First-principles data

Within r2SCAN+rVV10, a vacuum-separated Hf0.5Zr0.5O2 (001) slab containing 8 cation planes and constructed from the non-centrosymmetric orthorhombic structure (space group Pca2_1) (c as the polar axis, Hf layers alternating with Zr layers, 26 Å² surface cell with 2 H2O added to each side and 1 H⁺ removed from the positive side and placed on the negative side) (remark: not checked against measurements) is found to have an average bond length of 2-fold coordinated O at the positive polar surface of 2.02 Å, a mean Bader charge q_B of μ_2-O at the surface on the positive side of the polarization of -1.30 e, a d_avg(OH–cation) for 2-fold coordination at the positive polar surface of 2.17 Å and an average QTAIM charge of OH with 2 cation neighbors at the surface with positive polarization charge of -0.68 e.

Within r2SCAN+rVV10, a free-standing (010) film of 6 cation layers cut from monoclinic (P21/c) HfO2 (1×2 cell, bare) (remark: not checked against measurements) is found to have a mean cation–O bond length for 2-coordinate O at the surface of 1.98 Å, a ⟨q_Bader⟩ of surface O_2c of -1.24 e, a mean cation–O bond length for 4-coordinate O at the surface of 2.22 Å and a ⟨q_Bader⟩ of surface O_4c of -1.37 e.

a vacuum-separated ZrO2 (001) slab containing 6 cation planes and constructed from the non-centrosymmetric orthorhombic structure (space group Pca2_1) (polarization axis c, +3% applied biaxial strain, adsorbate-free, faces identified by their as-cleaved polarity) was studied in r2SCAN+rVV10 (remark: not checked against measurements; the film left that phase as it relaxed, and what it became depends on the search), where its average bond length of 2-fold coordinated O at the positive polar surface equals 1.98 Å, its mean Bader charge q_B of μ_2-O at the surface on the positive side of the polarization equals -1.21 e, its average bond length of 4-fold coordinated O at the positive polar surface equals 2.27 Å and its mean Bader charge q_B of μ_4-O at the surface on the positive side of the polarization equals -1.39 e.